Computed values

We ran r²SCAN+D4 on InGaAs2 (Cmmm) and found that its average volume per atom is 26.5 Å³/atom.
When a (001)-oriented plutonium monosilicide surface (#62) (8.4 Å thick film) is calculated with DFT (PBEsol), the density of states within about 0.2 eV of the Fermi energy is 3.276 states/eV per atom and the spin polarisation in the vicinity of the Fermi level is 85.69 %.
We ran HSE06 hybrid DFT on substitutional silicon on the germanium site in CaGeP2O8 (#15) (1 out of 4) and found that its calculated width of the largest electronic gap close to E_F is 6.642 eV and its calculated energy gap between occupied and unoccupied states is 6.642 eV.
We ran DFT-LDA on neutral antisite copper on the zirconium sublattice in ZnCu4Zr (#216) (pure-element reservoirs, 24-atom supercell) and found that its formation enthalpy is 1.93 eV.
When a neutral Sb-on-As antisite (site 3 of 3) in Ga7P3As3Sb (Cm) (42-atom cell) is calculated with HISS, the calculated width of the largest electronic gap close to E_F is 0.901 eV and the calculated energy gap between occupied and unoccupied states is 0.901 eV.
When neutral antisite bismuth on the scandium sublattice in Bi3ScS6 (#11) (calculated in a cell of 40 atoms) is calculated with HISS, the calculated width of the largest electronic gap close to E_F is 1.827 eV and the calculated energy gap between occupied and unoccupied states is 1.827 eV.
When substitutional bromine on the selenium site (site 2 of 2) in Pb6SSe2Te3 (#156) (1 out of 8) is calculated with DFT-LDA (remark: doubtful: it includes the strain energy of another functional's geometry), the energy of substitution is -0.58 eV.
We ran HISS on the (100) surface of KNaGdTaO5 (P4/nmm) (8.5 Å film) and found that its largest local magnetic moment (spin contribution) is 6.950 Bohr magnetons.
We ran r2SCAN meta-GGA on a (100) film of CePd2Si2 (about 8 Å thick, with Ca for the outermost Ce) and found that its density of states within about 0.2 eV of the Fermi energy is 0.625 states/eV per atom.
We ran SevenNet-0 (machine-learned potential) on YPd2Sb (P63/mmc) (remark: without LO-TO splitting) and found that its top zone-centre optical mode is 142 cm-1.
We ran HISS+SOC on a (001)-oriented lutetium sesquitelluride surface (#70) (6.3 Å thick film) and found that its calculated band-gap energy is 2.00 eV.
When RbLiSnBr3Cl3 (P1) is calculated with DFT (PBEsol), the CBM effective mass is 0.79 mₑ.
We ran r2SCAN meta-GGA on a (101)-oriented Al2Co3W surface (#123) (5.3 Å thick film) and found that its electron work function is 4.07 eV.
When Sc2NbZn (P4/mmm) is calculated with SevenNet-l3i5 (machine-learned potential), the modulus of rigidity (Hill average) is 17.69 GPa, the Hill-averaged Young's modulus is 49.39 GPa, the elastic constant C11 is 106.3 GPa, the elastic constant C12 is 67.92 GPa, the elastic constant C13 is 74.85 GPa and the elastic constant C33 is 78.27 GPa.
When neutral antisite palladium on the tellurium sublattice (site 3 of 3) in Ta2PdTe6 (#12) (pure-element reservoirs, 27-atom supercell) is calculated with SCAN+rVV10 (remark: doubtful: it includes the strain energy of another functional's geometry), the formation enthalpy is 1.12 eV.
When half-Heusler RhHfAs is calculated with DFT (PBEsol), the average volume per atom is 18.0 Å³/atom.
We ran HSE06 hybrid DFT on CoTa4Zr (#123) and found that its calculated band-gap energy is 0.00 eV.
When a (101)-oriented Fe4RuZr5 surface (#123) (6.2 Å thick film) is calculated with DFT (PBEsol), the density of states within about 0.2 eV of the Fermi energy is 1.068 states/eV per atom, the spin polarisation in the vicinity of the Fermi level is -20.86 % and the largest local magnetic moment (spin contribution) is 2.520 Bohr magnetons.
When S substituting for Se in Y5NiSe4 (I4/m) (1 in 12) is calculated with DFT (PBEsol), the density of states within about 0.4 eV of the Fermi energy is 0.604 states/eV per atom.
We ran r2SCAN meta-GGA on a neutral native tantalum interstitial in Ta2CSi (#194) (calculated in a cell of 32 atoms) and found that its density of states within about 0.4 eV of the Fermi energy is 0.324 states/eV per atom.
We ran r²SCAN+D3(BJ)-ATM on a neutral yttrium monovacancy (7-fold site) in NbY3O7 (#20) (calculated in a cell of 44 atoms) and found that its total magnetization of the cell is 3 Bohr magnetons and its largest local magnetic moment (spin contribution) is 0.818 Bohr magnetons.
When a (100)-oriented lead metastannate surface (#12) (12.6 Å thick film) is calculated with SevenNet-l3i5 (machine-learned potential), the surface energy γ is 0.35 J/m^2.
We ran PET-MAD-S 1.6 (machine-learned potential) on SnCu2Sc2 (#127) and found that its heat of formation is -0.47 eV/atom.
When a neutral Pt-on-Al antisite in Sr3Pt4Al4 (I-42m) (33-atom cell, from the pure elements) is calculated with SevenNet-0 (machine-learned potential), the formation enthalpy is 0.38 eV.